Crystal	Symmetry	System	Method	Computed bandgap energy [eV]
tetragonal AlPt8	I4/mmm	uniaxial strain ε = -1% along [001]	DFT-r2SCAN	0.00
orthorhombic TiHf2GeO8	Cmmm	-	GW (G0W0 from r2SCAN)	3.52
monoclinic Pt3CuAu2La2	Cm	-1.2% (001) biaxial strain	DFT-r2SCAN	0.00
tetragonal CuAg	P4/mmm	uniaxial strain ε = -2% along [100]	BEEF-vdW	0.00
La2SnBr2	P-3m1	-	HSE12s	0.31
Ni3Zn	I4/mmm	-	r2SCAN+rVV10	0.00
tetragonal PdTi	P4/nmm	-	DFT-HSE06	0.00
HfMoSi	Pnma	-	DFT-PBEsol	0.00
hexagonal AlAgY	P6_3/mmc	lattice fixed to that of YZnAl	BEEF-vdW	0.00
cubic Nb4NaK3O12	Im-3m	-2.4% (111) biaxial strain	M11	8.30
Cs2NaScCl6 double perovskite	Fm-3m	-1% biaxial strain in the (001) plane	rSCAN	4.38
orthorhombic lead zirconate	Amm2	uniaxial strain ε = +1.5% along [001]	DD-r2SCANH	4.29
CsKCd2As2	P3m1	on the lattice of CsKPb2As2	HSEsol	0.00
orthorhombic Sr3GeH2	Cmcm	lattice fixed to that of Sr3PbH2	DFT-HSE06	0.52
monoclinic SnGe12Si3	Pm	-	DFT-HSE06	0.63
HgPbSeTe	R3m	-	HSEsol	0.48